Crystal  Symmetry  System  Functional  Remark  ΔE_f [eV per atom]
Al3AgNiPtZr3  P-62c, hexagonal  -  DFT-HSE06  doubtful: it includes the strain energy of another functional's geometry  -0.72
Pu-Pt-Sn compound Pu2Pt2Sn  P4/mbm, tetragonal  -  DFT (LDA)  -  -0.81
Pb2H2Cl4  P2_1/c, monoclinic  -  r2SCAN+rVV10  -  -0.70
Fe2P-type Pt2Ge  -  -  DFT-PBEsol  -  -0.38
Ta4ZnSnC2  P-6m2  -  BEEF-vdW  doubtful: it includes the strain energy of another functional's geometry  -0.35
Ga4BP5  R3m, rhombohedral  -  optB88-vdW  doubtful: it includes the strain energy of another functional's geometry  -0.28
CuGeSiP3  Cm, monoclinic  ordered, space group Cm, 57% unlike pairs  PET-MAD-S 1.6 (machine-learned potential)  -  -0.16
gold aluminum carbide (Au2Al2C3)  R3m, rhombohedral  -  DFT (LDA)  -  0.89
YPo  P6_3/mmc, hexagonal  -  rev-vdW-DF2  -  -0.97
Sr-Au-Ga compound SrAu3Ga  I4mm, tetragonal  -  MACE-MPA-0 (machine-learned potential)  -  -0.56
Ba-La-Y compound BaLa4Y4  I4/mmm, tetragonal  -  vdW-DF-cx  -  0.07
PdNi6Sn4  P3m1  -  RPA@r2SCAN  doubtful: it includes the strain energy of another functional's geometry  -0.19